Simulation summary

According to DFT (LDA), Na3PN2O6 (Imm2) (remark: doubtful: it includes the strain energy of another functional's geometry) has a mixing energy relative to NaNO$_{2}$ and NaPO$_{2}$ in the Imm2 structure of 8.275 meV/atom.